Crystal	Symmetry	Case	Functional	Vacuum work function [eV]
Al₅Co₆Si(0 0 1)	Cmmm, orthorhombic	terminated by 3 Al, with 3 Co beneath	DFT-r2SCAN	3.91
calcium diazenide (CaN₂)	I4/mmm, tetragonal	(1 1 0) face, CaN₂-terminated, with CaN₂ beneath	DFT-r2SCAN	2.13
Sn₂TiCuS₅(0 2 1)	Cmc2₁, orthorhombic	S-terminated, with S, Sn and S beneath	r2SCAN+rVV10	5.79
La2Cu2GeSi	P-6m2	(0001) surface, ending in half a plane of La over CuGe	DFT-r2SCAN	1.79
ScTa4B6	Cmmm	(001) surface, ending in half a plane of Ta2B4 over ScTa2B2	DFT-r2SCAN	4.33
CaPdPtGe2	P4/nmm	(101) surface, ending in PdGe over PtGe	DFT-r2SCAN	4.77
Ti2MoSn	P4/mmm	(001) surface, ending in Sn over Ti	DFT-r2SCAN	4.51
ScRe2	P63/mmc	(0001) surface, ending in Re over Sc	DFT-r2SCAN	3.31
FeMgY₂C(0 0 1)	P4/mmm, tetragonal	terminated by half a layer of MgFe, with Y₂C beneath	DFT-r2SCAN	3.47
CoCrP(0 0 1)	Pnma, orthorhombic	Cr-terminated, with P, Co, Co and P beneath	DFT-r2SCAN	4.31
NiGaCr4Se8	F-43m	(111) surface, ending in half a plane of Cr over Ni	DFT-r2SCAN	5.15
Al₃Ni₂La(1 1 0)	Cmcm, orthorhombic	terminated by half a layer of Al, with Al beneath	DFT-r2SCAN	3.55
RhPdCuS₄(0 1 1)	Imma, orthorhombic	Pd-terminated, with Cu beneath	DFT-r2SCAN	4.35
AlGa₂Ti₃(0 0 1)	Cmmm, orthorhombic	terminated by 3 Ti, with Ga₂Al beneath	DFT-r2SCAN	4.60
AsTe(1 1 1)	Fm3̄m, cubic	terminated by half a layer of As, with Te beneath	r2SCAN+rVV10	4.61
IrNdSi(1 1 0)	P2₁3, cubic	terminated by half a layer of Nd, with IrNdSi beneath	DFT-r2SCAN	2.68